Computed values

At the r²SCAN+rVV10 with HSE06 band edges level, Co(0001)/LaGaO3(120) (orthorhombic perovskite type) (remark: the interface didn't stay intact) shows a Φ_Bn of 2.23 eV. According to r²SCAN with HSE06 band edges, the Zn–diamond(111) interface (remark: this method failed its lab check) has a Φ_Bn of 4.30 eV and a Φ_Bp of 1.00 eV. Experimentally, Zn on C (diamond) has a Schottky barrier for holes of 0.92 eV ((001) face, hydrogen-terminated surface, I-V). According to r²SCAN with hybrid band edges, Si with an a-Mg0.7Y0.3O1.15 overlayer (remark: a learned potential made the glass; this method failed its lab check) has a conduction band step from the semiconductor to the insulator of 1.595 eV and a valence band step from the insulator to the semiconductor of 2.962 eV. According to r²SCAN with HSE06 band edges, TaPd2 on GaSb(110) (remark: this method failed its lab check) has a Φ_Bn of 0.35 eV and a Φ_Bp of 0.19 eV. According to r²SCAN+rVV10 with HSE06 band edges, monoclinic Cu2GeSe3(010) with a cubic NiAl(110) overlayer (remark: this method failed a lab check: a barrier's change between two metals on one substrate) has a Φ_Bn of -0.02 eV and a Φ_Bp of 0.50 eV. At the r²SCAN+rVV10 with HSE06 band edges level, monoclinic ZrS3(001) with a trigonal Zr5Te6(11-20) overlayer (remark: this method failed a lab check: a barrier's change between two metals on one substrate) shows a Φ_Bn of 0.17 eV and a Φ_Bp of 1.79 eV. According to r²SCAN with HSE06 band edges, the HfGa3–SiGe(001) interface (remark: this method failed its lab check) has a Φ_Bn of 0.48 eV and a Φ_Bp of 0.55 eV. At the r²SCAN+rVV10 with HSE06 band edges level, monoclinic ScAl3N4(010) [wurtzite (11-20)] with a hexagonal MoP(0001) overlayer (remark: this method failed a lab check: a barrier's change between two metals on one substrate) shows a Φ_Bn of 2.23 eV and a Φ_Bp of 2.81 eV.